Calculated properties

With MACE-MPA-0 (machine-learned potential), we obtain for tetragonal Ca5Bi2O2 [#123] an elastic stiffness constant C44 of 32.15 GPa, a highest Gamma-point phonon wavenumber of the calculated cell of 386.2 cm-1, a Poisson's ratio ν_H in the Hill approximation of 0.235, a speed of sound (longitudinal, polycrystalline) of 4.156 km/s, a S-wave velocity of the polycrystalline material of 2.447 km/s and a Θ_D (elastic) of 275.8 K.

Calculations on tetragonal ZnAl4Si [#141] with SevenNet-0 (machine-learned potential) yield an elastic stiffness constant C44 of 13.11 GPa, a Poisson's ratio ν_H in the Hill approximation of 0.432, a speed of sound (longitudinal, polycrystalline) of 5.396 km/s, a S-wave velocity of the polycrystalline material of 1.866 km/s and a Θ_D (elastic) of 241.1 K.

With SevenNet-l3i5 (machine-learned potential), we obtain for trigonal NbMo3CN3 [#156] an elastic stiffness constant C44 of 89.88 GPa, a Poisson's ratio ν_H in the Hill approximation of 0.347, a speed of sound (longitudinal, polycrystalline) of 7.649 km/s, a S-wave velocity of the polycrystalline material of 3.706 km/s and a Θ_D (elastic) of 565.2 K.

Calculations on tetragonal BeHgGe2As4 [#121] with PET-OMat-S (machine-learned potential) yield an elastic stiffness constant C44 of 43.67 GPa, a Poisson's ratio ν_H in the Hill approximation of 0.256, a speed of sound (longitudinal, polycrystalline) of 4.255 km/s, a S-wave velocity of the polycrystalline material of 2.438 km/s and a Θ_D (elastic) of 282.8 K.

Calculations on VW2MoSi8 [P4/mmm] with PET-OMat-S (machine-learned potential) yield an elastic stiffness constant C44 of 172.5 GPa, a Poisson's ratio ν_H in the Hill approximation of 0.193, a speed of sound (longitudinal, polycrystalline) of 7.292 km/s, a S-wave velocity of the polycrystalline material of 4.497 km/s and a Θ_D (elastic) of 621.0 K.

With PET-MAD-S 1.6 (machine-learned potential), we obtain for rhombohedral In2SnS [#166] an elastic stiffness constant C44 of 18.56 GPa, a Poisson's ratio ν_H in the Hill approximation of 0.397, a speed of sound (longitudinal, polycrystalline) of 3.044 km/s, a S-wave velocity of the polycrystalline material of 1.257 km/s and a Θ_D (elastic) of 144.2 K.

With PET-OMat-S (machine-learned potential), we obtain for tetragonal Ta2NbC3 [#129] an elastic stiffness constant C44 of 133.6 GPa, a Poisson's ratio ν_H in the Hill approximation of 0.264, a speed of sound (longitudinal, polycrystalline) of 6.671 km/s, a S-wave velocity of the polycrystalline material of 3.778 km/s and a Θ_D (elastic) of 557.5 K.

Calculations on rhombohedral GaAlTe3 [#161] with r2SCAN yield an elastic stiffness constant C44 of 13.58 GPa, a Poisson's ratio ν_H in the Hill approximation of 0.345, a speed of sound (longitudinal, polycrystalline) of 3.753 km/s, a S-wave velocity of the polycrystalline material of 1.824 km/s and a Θ_D (elastic) of 202.2 K.